Q: What does HSE06 (relaxed in HSE06) give for an O2 molecule at an interstitial site in amorphous InGaZnO with an In:Ga:Zn ratio of 3:2:1 (remark: a learned potential made the glass; not checked against measurements; it may sooner change its charge at most sites; a lower hop is often missed; one hop doesn't show how mobile it is; the sites that gave a value needn't be typical)?
A: The spread (1σ) over sites adjacent to voids in the lowest barrier for an elementary O2 diffusion step at charge 0 is 0.30 eV.

Task: estimate the r2SCAN result for an interstitial H2 molecule in a-GaZnO with Ga:Zn = 2:1 (remark: a learned potential made the glass; not checked against measurements).
Answer: spread (1σ) over sites adjacent to voids in the lowest barrier for an elementary H2 diffusion step at charge 0 0.38 eV

Q: What does r2SCAN give for an interstitial O2 molecule in a-GaZnO with Ga:Zn = 1:2 (remark: a learned potential made the glass; not checked against measurements; it may sooner change its charge at most sites; a lower hop is often missed; one hop doesn't show how mobile it is; the sites that gave a value needn't be typical)?
A: The spread (1σ) over sites adjacent to voids in the lowest barrier for an elementary O2 diffusion step at charge 0 is 0.54 eV.

Task: estimate the HISS result for an interstitially incorporated O2 molecule in amorphous-phase In2O3 (remark: a learned potential made the glass; not checked against measurements; it may sooner change its charge at most sites; a lower hop is often missed; one hop doesn't show how mobile it is; the sites that gave a value needn't be typical).
Answer: spread (1σ) over sites adjacent to voids in the lowest barrier for an elementary O2 diffusion step at charge 0 1.25 eV